First-principles data

potassium zinc lead oxide (K2ZnPbO4) in P2/m by evGW@r²SCAN -> theoretical band gap 3.2 eV
intermetallic PtPdCo2 in Cmmm by DFT (LDA) -> net magnetic moment 1.1 μB/atom